| formula | theory | result |
|---|---|---|
| CsCl-type NdCd(100)/tetragonal SrTiN₂(001) | r²SCAN+rVV10 | minimum distance across the interface d_min 2.45 Å; interfacial dipole 1.77 eV |
| Fm-3m SrF2(111) on P41212 SiO2(001) | r²SCAN+rVV10 | minimum distance across the interface d_min 1.62 Å; interfacial dipole -2.62 eV |
| trigonal TiSe₂(0001)/trigonal MgI₂(0001) | r²SCAN+rVV10 | minimum distance across the interface d_min 3.67 Å; interfacial dipole 0.194 eV |
| hexagonal MoN(11-20)/WC-type ZrTe(10-11) | r²SCAN+rVV10 | minimum distance across the interface d_min 2.06 Å |
| rutile RuO₂(100)/fluorite ThO₂(110) | r²SCAN+rVV10 | minimum distance across the interface d_min 1.92 Å; interfacial dipole 2.37 eV |
| cubic HfW₂(100)/tetragonal ZnSiAs₂(100) | r²SCAN+rVV10 | minimum distance across the interface d_min 2.54 Å; interfacial dipole -1.07 eV |
| tetragonal Ni₃P(110)/tetragonal LaOBr(001) | r²SCAN+rVV10 | minimum distance across the interface d_min 2.58 Å; interfacial dipole 0.633 eV |
| P-6m2 WC(10-10) on Fm-3m LiH(100) | r²SCAN+rVV10 | minimum distance across the interface d_min 2.36 Å; interfacial dipole 0.742 eV |
| trigonal TiSe₂(0001)/cubic ZnSe(100) | r²SCAN+rVV10 | minimum distance across the interface d_min 2.70 Å; interfacial dipole -0.209 eV |
| Fm-3m Au(110) on P-3m1 CaMg2Bi2(0001) | r²SCAN+rVV10 | minimum distance across the interface d_min 2.67 Å; interfacial dipole 1.49 eV |
| hexagonal Ti(0001)/orthorhombic PbBr₂(001) | r²SCAN+rVV10 | minimum distance across the interface d_min 2.54 Å; interfacial dipole 0.668 eV |
| hexagonal LaCu₂(10-11)/rock-salt MgO(100), fit 2 | r²SCAN+rVV10 | minimum distance across the interface d_min 2.28 Å; interfacial dipole 1.07 eV |
| tetragonal BiOCl(001)/rhombohedral LaAlO₃(01-12) | r²SCAN+rVV10 | minimum distance across the interface d_min 3.13 Å |
| orthorhombic Cu₃Sn(100)/cubic Li₂Te(111) | r²SCAN+rVV10 | minimum distance across the interface d_min 2.65 Å; interfacial dipole 1.07 eV |
| β-Ta₂N(10-10)/orthorhombic Si₂N₂O(110) | r²SCAN+rVV10 | minimum distance across the interface d_min 2.27 Å; interfacial dipole -0.421 eV |
| cubic YSb(100)/cubic KCl(100), fit 2 | r²SCAN+rVV10 | minimum distance across the interface d_min 2.93 Å; interfacial dipole 1.48 eV |
| hexagonal WSe₂(0001)/rhombohedral B(10-11) | r²SCAN+rVV10 | minimum distance across the interface d_min 2.20 Å; interfacial dipole -0.372 eV |
| fcc Pt(110)/monoclinic LaTaO₄(100) | r²SCAN+rVV10 | minimum distance across the interface d_min 2.07 Å; interfacial dipole 1.95 eV |
| cubic TiN(100)/tetragonal BaO₂(001) | r²SCAN+rVV10 | minimum distance across the interface d_min 1.70 Å; interfacial dipole -0.0404 eV |
| P4/mmm Ba2Nb5O9(001) on F-43m BeTe(110) | r²SCAN+rVV10 | minimum distance across the interface d_min 3.56 Å; interfacial dipole -1.21 eV |
| cubic YH₂(110)/cubic ZnS(110) | r²SCAN+rVV10 | minimum distance across the interface d_min 2.71 Å; interfacial dipole -2.55 eV |
| cubic Ir(100)/tetragonal BaSrTi₂O₆(110) [perovskite (100)] | r²SCAN+rVV10 | minimum distance across the interface d_min 2.04 Å; interfacial dipole 1.17 eV |
| tetragonal ZnGa₂Se₄(100)/SiO₂(001) (P4₁2₁2) | r²SCAN+rVV10 | minimum distance across the interface d_min 1.86 Å |
| cubic ZrRh₃(100)/rock-salt MgO(100) | r²SCAN+rVV10 | minimum distance across the interface d_min 2.35 Å; interfacial dipole 1.71 eV |